formula	symmetry	method	result
erbium copper oxide ErCuO₂	R3̄m	Boltzmann equation in r2SCAN	share of the lattice thermal conductivity that is tunnelling between modes at 300 K by the Boltzmann equation in r2SCAN 0.49 %; ratio of the best direction's lattice thermal conductivity to the worst's at 300 K by the Boltzmann equation in r2SCAN 1.10; lattice thermal conductivity in its worst direction at 300 K by the Boltzmann equation in r2SCAN 19.17 W/(m K); mean width of the phonons, as a share of their frequency, at 300 K by the Boltzmann equation in r2SCAN 1.55 %; mean lattice thermal conductivity in r2SCAN at 300 K 19.8 W/(m K)
silver palladium oxide Ag₂PdO₂	Immm	Boltzmann equation in r2SCAN	share of the lattice thermal conductivity that is tunnelling between modes at 300 K by the Boltzmann equation in r2SCAN 5.03 %; ratio of the best direction's lattice thermal conductivity to the worst's at 300 K by the Boltzmann equation in r2SCAN 12.49; lattice thermal conductivity in its worst direction at 300 K by the Boltzmann equation in r2SCAN 0.75 W/(m K); mean width of the phonons, as a share of their frequency, at 300 K by the Boltzmann equation in r2SCAN 5.91 %; mean lattice thermal conductivity at 300 K by the Boltzmann equation in r2SCAN 4.70 W/(m K)
Na6Hf2O7	P-1	Boltzmann equation in r2SCAN	share of the lattice thermal conductivity that is tunnelling between modes at 300 K by the Boltzmann equation in r2SCAN 7.86 %; ratio of the best direction's lattice thermal conductivity to the worst's at 300 K by the Boltzmann equation in r2SCAN 1.54; lattice thermal conductivity in r2SCAN at 300 K in the worst direction 3.33 W/(m K); mean width of the phonons, as a share of their frequency, at 300 K by the Boltzmann equation in r2SCAN 2.05 %; mean lattice thermal conductivity at 300 K by the Boltzmann equation in r2SCAN 4.40 W/(m K)
strontium gallium tantalum oxide Sr₂GaTaO₆	I4/m	Boltzmann equation in r2SCAN	share of the lattice thermal conductivity that is tunnelling between modes at 300 K by the Boltzmann equation in r2SCAN 12.06 %; ratio of the lattice thermal conductivity in r2SCAN at 300 K in the best direction to that in the worst 1.23; lattice thermal conductivity in r2SCAN at 300 K in the worst direction 4.20 W/(m K); mean width of the phonons, as a share of their frequency, in r2SCAN at 300 K 3.0 %; mean lattice thermal conductivity at 300 K by the Boltzmann equation in r2SCAN 4.52 W/(m K)